Calculated properties

| Compound | Symmetry | Functional | Result |
|---|---|---|---|
| CsPuVI6 | P312, #149 | r2SCAN+U | mean Bader basin volume (Cs) 41.6 Å³; mean Bader basin volume (Pu) 23.1 Å³; mean Bader basin volume (V) 13.8 Å³; mean Bader basin volume (I) 52.3 Å³ |
| Pd6Pt3Al | P21/m | r2SCAN | mean Bader basin volume (Pd) 15.4 Å³; mean Bader basin volume (Pt) 16.7 Å³; mean Bader basin volume (Al) 5.7 Å³ |
| La6AsO12 | R-3, #148 | r2SCAN | mean Bader basin volume (La) 19.0 Å³; mean Bader basin volume (As) 6.4 Å³; mean Bader basin volume (O) 15.0 Å³ |
| Sb2TeSe2 | R-3m | r2SCAN+rVV10 | mean Bader basin volume (Sb) 23.7 Å³; mean Bader basin volume (Te) 33.3 Å³; mean Bader basin volume (Se) 32.1 Å³ |
| Ag2WSe4 | I-42m, #121 | r2SCAN+rVV10 | mean Bader basin volume (Ag) 22.1 Å³; mean Bader basin volume (W) 16.1 Å³; mean Bader basin volume (Se) 31.5 Å³ |
| CoMnS4 | P21/c, #14 | r2SCAN | mean Bader basin volume (Co) 10.7 Å³; mean Bader basin volume (Mn) 11.0 Å³; mean Bader basin volume (S) 19.6 Å³ |
| CmSbSe | P4/nmm, #129 | r2SCAN+rVV10 | mean Bader basin volume (Cm) 20.4 Å³; mean Bader basin volume (Sb) 28.1 Å³; mean Bader basin volume (Se) 29.3 Å³ |
| MnCo3N | Pm-3m, #221 | r2SCAN | mean Bader basin volume (Mn) 11.5 Å³; mean Bader basin volume (Co) 11.1 Å³; mean Bader basin volume (N) 7.8 Å³ |
| Ca5Pd2Sb | I4/mcm, #140 | r2SCAN | mean Bader basin volume (Ca) 16.8 Å³; mean Bader basin volume (Pd) 40.7 Å³; mean Bader basin volume (Sb) 57.6 Å³ |
| YbPdGe2 | Immm | r2SCAN | mean Bader basin volume (Yb) 16.3 Å³; mean Bader basin volume (Pd) 20.3 Å³; mean Bader basin volume (Ge) 20.3 Å³ |
| Ti5AgZn4 | P4/mmm | r2SCAN | mean Bader basin volume (Ti) 12.3 Å³; mean Bader basin volume (Ag) 21.1 Å³; mean Bader basin volume (Zn) 18.6 Å³ |
| MgHgSn2P4 | I-4, #82 | r2SCAN+rVV10 | mean Bader basin volume (Mg) 6.8 Å³; mean Bader basin volume (Hg) 26.3 Å³; mean Bader basin volume (Sn) 22.2 Å³; mean Bader basin volume (P) 30.5 Å³ |
| Cu2MnCr3O8 | R-3m | r2SCAN+U | mean Bader basin volume (Cu) 12.0 Å³; mean Bader basin volume (Mn) 6.8 Å³; mean Bader basin volume (Cr) 7.6 Å³; mean Bader basin volume (O) 11.3 Å³ |
| LaMgZn2 | Fm-3m, #225 | r2SCAN | mean Bader basin volume (La) 23.5 Å³; mean Bader basin volume (Mg) 8.1 Å³; mean Bader basin volume (Zn) 28.2 Å³ |
| Pm4N2S3 | C2/m, #12 | r2SCAN | mean Bader basin volume (Pm) 18.9 Å³; mean Bader basin volume (N) 19.1 Å³; mean Bader basin volume (S) 32.1 Å³ |
| ZrMoP | Pnma, #62 | r2SCAN | mean Bader basin volume (Zr) 13.7 Å³; mean Bader basin volume (Mo) 16.6 Å³; mean Bader basin volume (P) 17.9 Å³ |
| La10RuAl3 | P63/mmc, #194 | r2SCAN | mean Bader basin volume (La) 31.1 Å³; mean Bader basin volume (Ru) 29.4 Å³; mean Bader basin volume (Al) 33.6 Å³ |
| Ti4MoNi3 | Pmmm, #47 | r2SCAN | mean Bader basin volume (Ti) 10.2 Å³; mean Bader basin volume (Mo) 19.9 Å³; mean Bader basin volume (Ni) 16.9 Å³ |
| C2H7NO2S | P21/c, #14 | r2SCAN+rVV10 | mean Bader basin volume (C) 10.1 Å³; mean Bader basin volume (H) 5.7 Å³; mean Bader basin volume (O) 18.2 Å³; mean Bader basin volume (N) 14.0 Å³; mean Bader basin volume (S) 5.6 Å³ |
| Sc2Ag4Zn3 | Fmmm, #69 | r2SCAN | mean Bader basin volume (Sc) 11.9 Å³; mean Bader basin volume (Ag) 20.3 Å³; mean Bader basin volume (Zn) 16.0 Å³ |
| C15H11ClN4 | P-1, #2 | r2SCAN+rVV10 | mean Bader basin volume (C) 9.8 Å³; mean Bader basin volume (H) 6.1 Å³; mean Bader basin volume (N) 14.7 Å³; mean Bader basin volume (Cl) 27.3 Å³ |
| Mo2CrB2 | P4/mbm, #127 | r2SCAN | mean Bader basin volume (Mo) 12.7 Å³; mean Bader basin volume (Cr) 9.8 Å³; mean Bader basin volume (B) 8.8 Å³ |
| BiSc4N3 | P63/mmc, #194 | r2SCAN | mean Bader basin volume (Bi) 30.8 Å³; mean Bader basin volume (Sc) 9.9 Å³; mean Bader basin volume (N) 15.0 Å³ |
| ReCoB | Pnma, #62 | r2SCAN | mean Bader basin volume (Re) 13.1 Å³; mean Bader basin volume (Co) 8.9 Å³; mean Bader basin volume (B) 7.3 Å³ |
| HfZr3Al8 | R3m | r2SCAN | mean Bader basin volume (Hf) 18.2 Å³; mean Bader basin volume (Zr) 17.4 Å³; mean Bader basin volume (Al) 17.4 Å³ |
| YPdPtSi2 | P4/nmm, #129 | r2SCAN | mean Bader basin volume (Y) 15.0 Å³; mean Bader basin volume (Pd) 19.5 Å³; mean Bader basin volume (Pt) 25.8 Å³; mean Bader basin volume (Si) 12.7 Å³ |
| CaMg5Sn6 | C2/m, #12 | r2SCAN | mean Bader basin volume (Ca) 15.0 Å³; mean Bader basin volume (Mg) 8.0 Å³; mean Bader basin volume (Sn) 41.0 Å³ |
| CrCo2Rh | I-4m2 | r2SCAN | mean Bader basin volume (Cr) 10.0 Å³; mean Bader basin volume (Co) 11.5 Å³; mean Bader basin volume (Rh) 16.1 Å³ |
| pyrochlore Lu2V2O7 | Fd-3m | r2SCAN+U | mean Bader basin volume (Lu) 11.5 Å³; mean Bader basin volume (V) 6.9 Å³; mean Bader basin volume (O) 12.1 Å³ |
| InSn3 | Immm, #71 | r2SCAN | mean Bader basin volume (In) 25.3 Å³; mean Bader basin volume (Sn) 27.8 Å³ |
| Ba5P2O2 | Fmmm, #69 | r2SCAN+rVV10 | mean Bader basin volume (Ba) 29.6 Å³; mean Bader basin volume (P) 46.1 Å³; mean Bader basin volume (O) 19.2 Å³ |
| CaCoNiAs2 | I-4m2 | r2SCAN | mean Bader basin volume (Ca) 13.1 Å³; mean Bader basin volume (Co) 13.1 Å³; mean Bader basin volume (Ni) 13.3 Å³; mean Bader basin volume (As) 21.1 Å³ |